First-principles data

compound & system & functional & remark & formation enthalpy [eV] \\
\hline
B1 ZnO & neutral vacancy on the O sublattice, supercell of 32 atoms, under zinc-rich conditions & PET-OMat-S+D3(BJ) (machine-learned potential) & - & 1.57 \\
beta-Si3N4 & neutral vacancy on the Si sublattice, supercell of 28 atoms, under nitrogen-rich conditions & LDA & doubtful: it includes the strain energy of another functional's geometry & 8.59 \\